Computed values

According to rev-vdW-DF2, N2H4* dissociation to 2 NH2* on the Mo(321) surface covered with 3.6 N(CH3)2 per nm² (1.11 nm² cell) has a TS bond distance of the cleaving N–N bond of 1.83 angstrom, a magnitude of the TS imaginary frequency with the slab atoms held fixed of 567 1/cm, a q_ads(TS), net Bader charge of -0.32 e and a ZPE(TS) − ZPE(reactant state) of -0.11 eV.